Calculated properties

PBEsol on r2SCAN geometries predicts that beryllium in place of an tungsten atom in amorphous W$_{50}$Si$_{20}$N$_{30}$ (mean of the per-site values) (remark: not checked against measurements; a learned potential made the glass; sites were chosen for an easy hop of the host's atom) has a jump barrier into an adjacent tungsten vacancy of 0.61 eV.
r2SCAN predicts that an O atom (neighbours Ga at 1.84 Å (which has 4 O), Ga at 1.86 Å (4 O), Ga at 1.89 Å (4 O); 3.93 Å from the defect) at an O vacancy holding one H (charge 0; as H on metal; the missing O was bonded to 3 Ga; nearest metals Ga at 1.5 Å, Ga at 2.0 Å, Ga at 3.0 Å, Ga at 3.2 Å and Ga at 3.3 Å) in amorphous Ga$_2$O$_3$ (remark: a learned potential made the glass; this form is never the stable one in HSE06) has a s-orbital spin population in the atom's PAW sphere of 0.009 electrons and a l = 1 projected spin population in the atom's PAW augmentation sphere of 0.070 electrons.
RPBE on r2SCAN geometries predicts that dissolved Cd in Nb$_2$N (P$\bar{3}$1m, no. 162) (chemical potentials bounded by the elemental phases or spontaneous vacancy formation, competing compounds not considered) (remark: the same calculation in r2SCAN missed its lab check) has an activation energy for Nb-vacancy-mediated diffusion at equilibrium under Nb-rich conditions, referenced to the most stable site of 5.56 eV and a N-rich equilibrium activation enthalpy of diffusion via V_Nb, with its most stable site as the zero of energy of 4.34 eV.
RPBE//r2SCAN+rVV10 gives the etch step *GeBr2 + HBr(g) → *GeBr2-Br + H (on 1 O) (HBr splitting its H-Br bond; once the site has reacted with 2 HBr) on bare (110) surface of rutile GeO$_2$ (supercell cross-section 1.07 nm²) (remark: not checked against measurements; sensitive to the slab's thickness) an initial-state adsorption energy E$_{ad}$ (negative for binding) of 0.07 eV.
r2SCAN predicts that vacancy-mediated Ni diffusion in CoSi$_2$ (Fm$\bar{3}$m, no. 225) (starting from Ni_Si + V_Si, lowest-energy pair with Ni moved to the Co site) (remark: this method missed its lab check; an upper bound; a lower path may be missing) has an extrinsic diffusion activation energy (fixed vacancy concentration) of 1.06 eV.
PBEsol ΔSCF on r2SCAN+rVV10 geometries gives a surface Si atom (bonded to 4 Ni and Si, and to N of the adsorbate; 0.1 Å above the adsorbate-free surface's top heavy atom) beside intact adsorbed SiH2(NHtBu)2 on bare, unpassivated NiSi(010) (space group No. 62, Pnma setting, b shortest) (adsorption density 0.44 nm⁻²) (remark: its lab check passed, but had no case like this; the thin slab distorts; the surface is metastable, as it has a lower form) a Si 2p3/2 BE (vs. E$_F$, one-point calibration to experiment) of 100.08 eV and a XPS chemical shift of Si 2p3/2 from the substrate component of 0.32 eV.
PBE0-D3(BJ)/SMD//B3LYP-D4 predicts that the aqueous cleavage of the Ge-Si bond of GeH2(SiH3)-SiH3 (a cluster model of SiGe) by HF2⁻ (no further explicit waters, etchant at 1 mol/L, direct path with no adduct) (remark: this method missed its lab check; the change with temperature is unreliable; with so few waters the barrier may be far off; ωB97M-V's barriers for Ge and SiGe are far above those from measured etch rates) has a log10 of the reaction rate per bond in 1/s from the Eyring equation at 80 °C with 1 M etchant of -9.6.
harmonic transition-state theory on optB88-vdW//rev-vdW-DF2 predicts that scission of adsorbed CF$_3$C(O)$_2$CHC(CF$_3$)O to hexafluoroacetylacetonate (hfac*) and O* on Rh(100) (hfac: hexafluoroacetylacetonate) (remark: the same calculation in rev-vdW-DF2 missed its lab check on barriers; the barrier may be too low, as DFT didn't follow the whole path) has a log10 of the forward rate constant in s⁻¹ at 200 °C of 9.3, a log10 of the forward rate constant in s⁻¹ at 300 °C of 10.0, a log10 of the forward rate constant in s⁻¹ at 400 °C of 10.5 and a log10(k$_{rev}$/s⁻¹) at 300 °C, per site at unit coverages of 2.8.
RPBE on PBEsol geometries gives Al on Au's site at the 1/2⟨110⟩ 60° dislocation in Au (Fm$\bar{3}$m, no. 225) (b = 1/2⟨110⟩, ξ ∥ ⟨110⟩, (111) glide plane, defect repeated periodically every 8.7 Å along the line) (remark: the same calculation in r2SCAN missed its lab check in other metals) a binding energy to the dislocation (positive = attractive) of 0.13 eV.
PBEsol on HSE06 geometries predicts that the ($\mathrm{Al_{In}}$–$\mathrm{N_{O}}$) defect complex in bixbyite In$_2$O$_3$ (charge 0, spin 1/2, on the In site with 6 O at a mean 2.18 Å, about C1 symmetry, nucleus: N with 1 Al at 2.01 Å and 3 In at 2.16 to 2.47 Å, part of the defect and with the most spin) has an isotropic part of the nitrogen-14 hyperfine tensor of 19.1 MHz, a nitrogen-14 anisotropic hyperfine parameter (A∥ − a)/2 of 31.5 MHz, a ¹⁴N NQCC of 4.75 MHz and a site spin magnetisation (Voronoi-cell integration) of 0.725 electrons.
PBE0-D3(BJ)/SMD//B3LYP-D4 with no outer waters gives the aqueous conversion of [Bi(C4H3O6)(H2O)3] (roughly octahedral, singlet, ligand bound by 1 alcohol O and 2 carboxyl O, protonated at alcohol O) to [Bi(C4H3O6)(H2O)4] (capped trigonal prismatic, singlet, ligand bound by 1 alcohol O and 2 carboxyl O, protonated at alcohol O) (balanced by liquid water; ligand, in any protonation state: L-tartrate) (remark: not checked against measurements) a standard Gibbs energy change at 25 °C of 8.8 kJ mol⁻¹.
r2SCAN on r2SCAN+rVV10 geometries predicts that intact adsorbed AlMe3 on AlN(0001) with 75% F coverage relative to the top-layer Al sites (adsorption density 1.00 nm⁻²) (remark: the slab has an unscreened polarization field; a bond of the surface opens) has a vacuum level (VL) shift due to the adsorbate, referenced to the adsorbate-free surface of 0.28 eV.
harmonic transition-state theory on RPBE//rev-vdW-DF2 gives SiBrCl$_2$_ad → SiCl$_2$_ad + Br_ad on the (010) facet of ScSi terminated by both Sc and Si (axis lengths c < a < b) a log10 of the forward rate constant in s⁻¹ at 200 °C of 11.8, a log10 of the forward rate constant in s⁻¹ at 300 °C of 11.9, a log10 of the forward rate constant in s⁻¹ at 400 °C of 12.0 and a log10(k$_{rev}$/s⁻¹) at 300 °C, per site at unit coverages of 1.6.
PBE0-D3(BJ)//ωB97X-D3(BJ) predicts that the reactant complex of the gas-phase protolysis Ti(CH3)Cl3 + HN(CH3)2 → Ti(N(CH3)2)Cl3 + CH4 (singlet) (remark: not checked against measurements) has an enthalpy at 298 K with respect to the infinitely separated reactants of -70.2 kJ mol⁻¹.
PBEsol gives the band of the antisymmetric C-H stretch of CH3 bonded to N (the higher in wavenumber of 2 such; 5 modes per cell) at the reacting site after the step O-H* + HfCp(NMe2)3 → O-Hf(NMe2)3* + CpH on α-cristobalite SiO2(101) with 4.9 single silanols per nm² (1.6 nm² cell) (remark: not checked against measurements; the product may have lower forms; rough, from few k-points) an in-plane infrared intensity I$_x$ + I$_y$ per cell of 70 km/mol.
DD-RSH-CAM predicts that the point defect $\mathrm{C_{Si}}$ in beta-Si$_3$N$_4$ has a donor level (+1/0) above E$_v$ of 1.36 eV and a donor level (+1/0) below E$_c$ of 5.52 eV.